Computed values

Pb2HfNbO6 (P4/mmm), P4/mmm ordering, 67% unlike pairs by CHGNet 0.3.0 (machine-learned potential) => volume 14 Å³ per atom
LuIBr (P2_1/m) by rVV10 => density 6.738 g/cm³, mean distance to the nearest neighbour 2.897 Å, lattice constant a 6.848 Å, lattice constant b 3.952 Å, lattice constant c 6.955 Å, β of the conventional cell 90.49 °
PbHgZnSe3 (P3m1) by DFT (PBEsol) => calculated band gap 0.6 eV
Ni2AuAgIn2 (Amm2) by DFT (r2SCAN) => density of states within about 0.2 eV of the Fermi level 0.450 states/eV per atom